GaAs (space group F-43m) doped with 6.9×10²⁰ cm⁻³ P occupying 3.12% of the As sublattice, periodic array of neutral dopants, at the undoped r2SCAN lattice, no spin-orbit coupling; LAK on r2SCAN geometries (remark: not checked against measurements); Ec(L) − E_CBM in the undoped host 0.269 eV; change in L-valley energy upon doping, measured from the conduction band edge -0.002 eV
the gas-phase protolysis Ta(CH3)2(NH2)Cl2 + NH3 → Ta(CH3)(NH2)2Cl2 + CH4; ωB97M-V//ωB97X-D3(BJ); Eckart tunnelling correction κ for the highest-energy TS at 100 °C 4.5; Eckart tunnelling correction κ for the highest-energy TS at 200 °C 2.4; Eckart tunnelling correction κ for the highest-energy TS at 300 °C 1.8; Eckart tunnelling correction κ for the highest-energy TS at 400 °C 1.5
rutile GeO2, Fe_Ge center, charge 0, spin 1, about D2h symmetry, nucleus: O with 1 Fe at 1.87 Å and 2 Ge at 1.87 to 1.91 Å, 1.87 Å from the atom with the most spin, mean of 4 alike; r2SCAN on HSE06 geometries (remark: in a test radical the isotropic part was over 25% off the all-electron value); ¹⁷O isotropic hyperfine coupling constant -3.02 MHz; ¹⁷O dipolar hyperfine coupling T (A∥ = a_iso + 2T) -6.51 MHz
the aqueous half-reaction [Cu(C6H8N3O2)(H2O)4]⁺ + e⁻ ⇌ [Cu(C6H8N3O2)(H2O)] + 3 H2O, ligand, in any protonation state: L-histidinate; ωB97M-V/SMD//B3LYP-D4 with 12 explicit outer waters (remark: the method's mean absolute error on like measurements is 0.19 V); standard reduction potential on the SHE scale -0.10 V
Si(100)-(2×1), with one NH2 and one H on each dimer, and every NH2 on the same side of the row, band of the C-H stretch of CH2 bonded to C and N (the lower in wavenumber of 2 such; 3 modes per cell) at the reacting site after the step N-H* + Hf(NEtMe)4 → N-Hf(NEtMe)3* + HNEtMe, 1.2 nm² cell; r2SCAN+rVV10 (remark: the product may have lower forms); mean bond length ⟨r⟩ of the stretching bonds 1.106 Å; k∥ (Cartesian, interatomic, along the bond) 26.0 eV/Å²
clean TiN(100) surface, one impact of a neutral 25 eV F atom, incident along the normal, on a line that passes 1.08 Å from N at the top and 1.12 Å from Ti 0.2 Å below the top, slab at 0 K; PBEsol on r2SCAN geometries (remark: not checked against measurements; one trajectory, not a mean); long-term energy change, relaxed F-bearing slab and sputtered species at rest, relative to the intact slab plus the free F projectile -5.48 eV
hydrogen-covered germanium (111) surface, neutral Pb atom on Ge's site, 1.25 nm² cell; rev-vdW-DF2//r2SCAN+rVV10 (remark: r2SCAN+rVV10 missed its lab check); surface segregation energy relative to the eighth atomic layer (negative when favoured) 0.16 eV; segregation energy from layer 8 to layer 2, negative if favorable -0.03 eV; segregation energy from the eighth atomic layer to the third atomic layer (negative if favourable) -0.07 eV; segregation energy E(L4) − E(L8) -0.02 eV
Ge(110) surface with its remaining dangling bonds terminated by H, reaction SiF4(g) → SiF3* + F* (dissociative adsorption) at two bonded surface atoms (bare Ge and bare Ge), 1.36 nm² cell; HSE06-D3(BJ)//r2SCAN+rVV10 with a ωB97M-V cluster correction (remark: not checked against measurements); energy of adsorption before reaction, with negative values for bound states -0.28 eV; E(product) − E(separated reactants) -0.61 eV
cubic ScAl (No. 221), free-standing (100) slab, 0.51 nm thick,, 3 atomic layers, both faces Al-terminated; PBEsol on rescaled r2SCAN geometries (remark: this method missed its lab check on elements' work functions); WF 4.07 eV
amorphous SiO2 with 4.1 F per nm², etch step (*O)SiF3 + CHF3(g) → *OCHF2 + SiF4(g) (CHF3 breaking the last Si-O back bond; once the site has reacted with 2 HF), at the Si that starts bonded to F at 1.56, F at 1.57, F at 1.57 and O at 1.60 Å, whose 1.60 Å bond breaks, 1.45 nm² cell; RPBE//r2SCAN+rVV10 (remark: not checked against measurements; one patch of a glass that a learned potential made; one site of one small amorphous model; the surface is metastable, as it has a lower form); energy change on adsorption of the intact reactant (negative if bound) 0.14 eV; reaction energy ΔEr (free reactants → free products) -0.18 eV; rxn energy (sep. reactants → sep. products, best site found) -0.17 eV; reaction energy ΔEr (free reactants to adsorbed products, desorption excluded) 0.18 eV
I-precovered Mo(110) (6.2 I per nm²) with adsorbed SiH3, 1.12 nm² cell; rev-vdW-DF2 (remark: this method missed its lab check on clean surfaces; an adsorbed state may be short-lived); formation energy referenced to gas-phase SiH4 and H2 -0.82 eV; ΔE_ads relative to the clean surface (positive = weaker adsorption) 1.29 eV
Te-doped Σ3 (111)[1-10] symmetric tilt grain boundary of fcc Cu, one solute atom per 0.66 nm²; RPBE (remark: only its sign in r2SCAN was checked against measurements); Δ(2γ_int) per solute atom in the Rice-Wang model, solute in the as-cleaved position (negative = embrittling) -2.15 eV